Computed values

Compound & Space group & Method & Result \\
\hline
BaMg2Au2Sn2 & R-3m & r²SCAN & first-neighbor distance r(Au–Sn) 2.79 Å; first-neighbor distance r(Mg–Au) 2.83 Å; first-neighbor distance r(Ba–Sn) 3.56 Å \\
Co2RhSn3 & Cmmm, no. 65 & r²SCAN & first-neighbor distance r(Co–Sn) 2.64 Å; first-neighbor distance r(Rh–Sn) 2.65 Å \\